crystal  space group  method  mean atomic volume [Å³/atom]
In2GeSe  I-42d  r2SCANh  29.4
CdLu2Se4  Fd-3m  DFT-r2SCAN  27.6
Hf2NiN2  P-3m1  DFT-r2SCAN  14.3
SrTi7Ta8C16  P-1  DFT-PBEsol  10.9